{"formula": "initially pristine α-MoO3(010) after substitution of 2 Cl for each of 0.8 O atoms per nm²", "case": "lateral cell area of 1.29 nm²", "xc": "r2SCAN+rVV10", "remark": "a rebuilt layer, which a real surface needn't reach; from a provisional projection; the slab may be too thin", "mean Cl-Mo ICOHP (added Cl bonded to 1 Mo) [eV]": -4.96, "mean Cl-Mo bond order ICOBI (added Cl bonded to 1 Mo)": 0.91}